intermetallic La$_{2}$Rh$_{4}$ZnGa$_{3}$ in P$\bar{4}$m2, No. 115
functional: rev-vdW-DF2
electronic density of states near the Fermi level (within about 0.4 eV): 0.492 states/eV per atom

LaYNi$_{2}$Ge$_{4}$ (lanthanum yttrium nickel germanide) in C2, No. 5, As incorporated on the Ge sublattice (As$_{Ge}$) (site 1 of 4), on 1 of 16 sublattice sites
functional: GGA-PBEsol
electronic density of states near the Fermi level (within about 0.4 eV): 0.418 states/eV per atom

intermetallic YAg$_{9}$Bi$_{2}$ in P$\bar{1}$, No. 2, neutral Ag-site vacancy (V$_{Ag}$) (site 3 of 3), 36-atom supercell
functional: r²SCAN+SOC
electronic density of states near the Fermi level (within about 0.4 eV): 0.394 states/eV per atom

BaSbAs in P3m1, No. 156
functional: GGA-PBEsol
electronic density of states near the Fermi level (within about 0.4 eV): 0.316 states/eV per atom